Within HSEsol, a thin film exposing the (10-10) face of ruthenium monoboride (RuB) (about 12 Å thick, with C for the outermost B) is found to have a computed VBM–CBM gap of 0.00 eV.
SnRh2Y [I4/mmm] was studied in DFT-HSE06, where its computed VBM–CBM gap equals 0.00 eV.
Al7Mg2Ca3 [C2/m] was studied in DFT-HSE06, where its computed VBM–CBM gap equals 0.00 eV.
Within DFT-HSE06, Hg2Cd3SeTe4 [R3m] is found to have a computed VBM–CBM gap of 0.60 eV.
The (010) surface of NbRu4CuAl4 [Amm2] (8.4 Å film) was studied in DFT-HSE06, where its computed VBM–CBM gap equals 0.00 eV.
RhRu5(100) [C2/m] (12.3 Å film) was studied in DFT-r2SCAN, where its computed VBM–CBM gap equals 0.00 eV.
Within DFT-HSE06, Ni2Gd2Mg3(110) [Cmmm] (7.6 Å film) is found to have a computed VBM–CBM gap of 0.00 eV.
hexagonal niobium diboride was studied in DFT-r2SCAN, where its computed VBM–CBM gap equals 0.00 eV. Measurements on it find a band gap of 0 eV (AlB2 type, a metal, no gap).
The (010) surface of ScHfAg [Pnma] (9.5 Å film) was studied in r2SCAN+D3(BJ)-ATM, where its computed VBM–CBM gap equals 0.00 eV.
Within HSE12, Au5MgSr(100) [I-4m2] (14.3 Å film) is found to have a computed VBM–CBM gap of 0.00 eV.
Within r2SCAN+D3(BJ), Te4O4Se3S [Cm] is found to have a computed VBM–CBM gap of 1.55 eV.
In2Ti5Sb(100) [I4/mmm] (8.3 Å film) was studied in HSE12s, where its computed VBM–CBM gap equals 0.00 eV.